Calculated properties

According to HSE06, Cs$_{2}$KCrBr$_{6}$ in Fm$\bar{3}$m, No. 225 has a sizes of the largest moments within atomic spheres (Cr) of 2.91 μB. At the HSE06 level, Sc$_{2}$HCl$_{3}$ in C2/m, No. 12 shows a sizes of the largest moments within atomic spheres (Sc) of 0.25 μB. At the HSE06 level, K3Na2OsO6 in C2/m shows a sizes of the largest moments within atomic spheres (Os) of 0.43 μB. According to HSE06, CsCo$_{2}$P$_{6}$O$_{18}$ in C2/m, No. 12 has a sizes of the largest moments within atomic spheres (Co) of 2.95 μB.